First-principles data

Compound & Case & Theory & Remark & Result \\
\hline
β-Si$_3$N$_4$(0001) surface with 6.0 NH$_2$ and 6.0 NH groups per nm² & N atom (in Cl4H5HfN3Ta; bonded to 2 H and Hf; accepting an H bond from N) of the adsorbed product of the step Hf-N-H* + TaCl5 → Hf-N-TaCl4* + HCl (earlier: HfCl4 binds at N-H and loses Cl as HCl, then NH3 replaces the grafted group's Cl with NH2, releasing HCl (three times)), coverage 0.67 per nm² & HSE06 ΔSCF on r2SCAN+rVV10 geometries & its lab check passed, but had no case like this; the product may have lower forms & N 1s core-level binding energy (CLBE, from the surface's pre-adsorption vacuum level, aligned to one measured peak) 400.99 eV; E$_B$(N 1s) − E$_B$(substrate N 1s) 0.55 eV \\
GaN(0001), with H on three in four of the top Ga atoms & surface N atom (bonded to 4 Ga; 0.8 Å below the surface's top heavy atom; N-Ga 1.88 to 1.99 Å; one of 9 alike) & r2SCAN ΔSCF on r2SCAN+rVV10 geometries & its lab check passed, but had no case like this; the slab has an unscreened polarization field & N 1s binding energy (referenced to the vacuum level, calibrated to one measured line) 402.82 eV; ΔBE_final(N 1s) vs. substrate peak 0.04 eV \\
Ru(0001)-(2×2) with 0.25 ML of O in hcp sites & N atom (in C4H12N2Si; bonded to 2 C and Si, and to Ru of the surface) of reacted SiH2(NMe2)2 (split into C4H12N2Si (on O and Ru) and 2 × H (on Ru)), coverage 0.99 per nm² & RPBE ΔSCF on r2SCAN+rVV10 geometries & its lab check passed, but had no case like this; other products may be lower & BE(N 1s) relative to the Fermi edge with single-line experimental calibration 398.72 eV \\
silanol-terminated SiO$_2$ (α-cristobalite, (101) face) with 4.9 single ≡Si–OH sites per nm² & N atom (in C6H19N3Sb; bonded to H, 2 C and Sb) of reacted Sb(NMe2)3 (turned into C6H19N3Sb (with H from the slab, on O)), coverage 0.61 per nm² & r2SCAN ΔSCF on r2SCAN+rVV10 geometries & its lab check passed, but had no case like this; other products may be lower; less sure, as electrons probably drifted into a level that the hole pulls down & N 1s core-level binding energy (CLBE, from the surface's pre-adsorption vacuum level, aligned to one measured peak) 405.82 eV \\
bare (0001) surface of α-Al$_2$O$_3$ & N atom (bonded to 2 C and Zr) of intact adsorbed Zr(NEtMe)4, coverage 0.73 per nm² & r2SCAN ΔSCF on r2SCAN+rVV10 geometries & its lab check passed, but had no case like this & N 1s core-level binding energy (CLBE, from the surface's pre-adsorption vacuum level, aligned to one measured peak) 402.68 eV \\
(111) face of TiN with a full O adlayer, one-third H-capped, occupying the positions of the missing next N layer & N atom (in C2H7N, which has no bond to the surface; bonded to H and 2 C) of reacted Sn(NMe2)4 (split into C6H20N3Sn (with H2 from the slab, with no bond to the surface) and C2H7N (with H from the slab, with no bond to the surface)), coverage 1.08 per nm² & PBEsol ΔSCF on r2SCAN+rVV10 geometries & its lab check passed, but had no case like this; an idealized termination; other products may be lower; the hole is probably overscreened in this small cell & BE(N 1s) relative to the Fermi edge with single-line experimental calibration 399.62 eV; E$_B$(N 1s) − E$_B$(substrate N 1s) 2.19 eV \\
non-crystalline ZrO$_2$ confined between the (001) faces of two TiN electrodes & N atom (bonded to 6 Ti at 2.11 to 2.13 Å; 4.2 Å into the electrode from the electrode's outer plane) in a stack & r2SCAN ΔSCF & atoms' shifts narrowly missed their lab check; one small model of the interface; the stack has a lower, rebuilt form & N 1s XPS peak position in binding energy (E$_F$ = 0, calibrated to one measured peak) 397.18 eV; shift in N 1s binding energy from its average over the electrode's interior nitrogen atoms 0.02 eV \\
monoclinic HfO$_2$($\bar{1}$11) hydroxylated to 2.3 bridged and 2.3 terminal OH groups/nm² & N atom (in C9H17HfN2O3; bonded to 2 C and Hf, and to Hf of the surface; one of 2 alike) of the adsorbed product of the step O-Hf(C5H5)(NMe2)2* + O3 → O-Hf(NMe2)2(C5H5O3)* (earlier: HfCp(NMe2)3 binds at O-H and loses NMe2 as HNMe2), coverage 0.76 per nm² & r2SCAN ΔSCF on r2SCAN+rVV10 geometries & its lab check passed, but had no case like this; the product may have lower forms & N 1s core-level binding energy (CLBE, from the surface's pre-adsorption vacuum level, aligned to one measured peak) 403.05 eV \\
bare, unpassivated amorphous InGaZnO$_4$ & N atom (bonded to 2 C and Zr, and to Ga of the surface) of intact adsorbed ZrCp(NMe2)3, coverage 0.86 per nm² & PBEsol ΔSCF on r2SCAN+rVV10 geometries & its lab check passed, but had no case like this; one small patch, and a learned potential made the glass; at best metastable, as a reacted form is lower & N 1s core-level binding energy (CLBE, from the surface's pre-adsorption vacuum level, aligned to one measured peak) 404.14 eV \\
bare (10$\bar{1}$0) face of AlN & surface N atom (bonded to 3 Al, and to C of the adsorbate; 0.3 Å below the adsorbate-free surface's top heavy atom) beside intact adsorbed CO2, coverage 1.08 per nm² & PBEsol ΔSCF on r2SCAN+rVV10 geometries & its lab check passed, but had no case like this & N 1s core-level binding energy (CLBE, from the surface's pre-adsorption vacuum level, aligned to one measured peak) 402.76 eV; E$_B$(N 1s) − E$_B$(substrate N 1s) 1.40 eV \\
(110) surface of molybdenum with a 2×1 superstructure of oxygen in threefold hollows at half-monolayer coverage & N atom (bonded to O and N, and to 2 Mo of the surface) of intact adsorbed N2O, coverage 0.89 per nm² & PBEsol ΔSCF on r2SCAN+rVV10 geometries & at best metastable, as a reacted form is lower & BE(N 1s) relative to the Fermi edge with single-line experimental calibration 400.69 eV \\
Si(100)-(2×1) slab with one NH$_2$ at the same end of every dimer in a row and one H at the opposite end & surface N atom (bonded to 2 H and Si, and to B of the adsorbate; donating an H bond to N; 0.1 Å above the adsorbate-free surface's top heavy atom) beside intact adsorbed BCl3, coverage 0.85 per nm² & r2SCAN ΔSCF on r2SCAN+rVV10 geometries & its lab check passed, but had no case like this & N 1s core-level binding energy (CLBE, from the surface's pre-adsorption vacuum level, aligned to one measured peak) 404.43 eV \\